Compound & Space group & Method & Result \\
\hline
monoclinic Ba4 Bi5 Pb1 Sn1 & Pm & r2SCAN meta-GGA & mean interatomic distance between tin and its 3 nearest neighbouring atoms 3.010 angstrom; mean interatomic distance between lead and its 3 nearest neighbouring atoms 3.105 angstrom \\
monoclinic Cl8 Ge1 Sn2 & P2$_1$/c & r2SCAN+rVV10 & mean interatomic distance between tin and its 3 nearest neighbouring atoms 2.635 angstrom; mean interatomic distance between germanium and its 3 nearest neighbouring atoms 2.282 angstrom \\
orthorhombic Ba2 S6 Sn1 Te1 & Pmn2$_1$ & DFT (PBEsol) & mean interatomic distance between tin and its 3 nearest neighbouring atoms 2.518 angstrom \\
Ba8SnGe3P8 & P1 & r2SCAN meta-GGA & mean interatomic distance between tin and its 3 nearest neighbouring atoms 2.527 angstrom \\
monoclinic O4 Sn3 Zn1 & Pm & rVV10 & mean interatomic distance between tin and its 3 nearest neighbouring atoms 2.165 angstrom \\
Eu2Ca4Sn5Pb3 & C2 & DFT (PBEsol) & mean interatomic distance between tin and its 3 nearest neighbouring atoms 2.986 angstrom; mean interatomic distance between lead and its 3 nearest neighbouring atoms 2.992 angstrom \\
SnPb3Se4 & Cm & rev-vdW-DF2 & mean interatomic distance between tin and its 3 nearest neighbouring atoms 2.984 angstrom; mean interatomic distance between lead and its 3 nearest neighbouring atoms 3.067 angstrom \\
monoclinic Cl2 Hg1 O2 Sn2 & C2/m & r2SCAN meta-GGA & mean interatomic distance between tin and its 3 nearest neighbouring atoms 2.287 angstrom \\
monoclinic Ba2 Bi2 Sn1 & C2/m & r2SCAN meta-GGA & mean interatomic distance between tin and its 3 nearest neighbouring atoms 2.985 angstrom \\